[LAK ΔSCF on r2SCAN geometries] amorphous phase of In-Ga-Zn-O with 1:3:2 cation stoichiometry, random atom, defect-free (remark: not checked against measurements; a learned potential made the glass): core-level In 3d binding-energy shift (relative to its element's mean in the defect-free film, highest of 12 sites) = 0.15 eV, scatter (1σ) of the core-level In 3d binding-energy shift (over 12 sites) = 0.23 eV, core-level In 3d binding-energy shift (relative to its element's mean in the defect-free film, mean over the 6 sites where it's bonded to 5 O) = -0.13 eV, core-level In 3d binding-energy shift (relative to its element's mean in the defect-free film, mean over the 5 sites where it's bonded to 6 O) = -0.28 eV, core-level O 1s binding-energy shift (relative to its element's mean in the defect-free film, mean over 48 sites) = 0.00 eV, core-level O 1s binding-energy shift (relative to its element's mean in the defect-free film, lowest of 48 sites) = -0.88 eV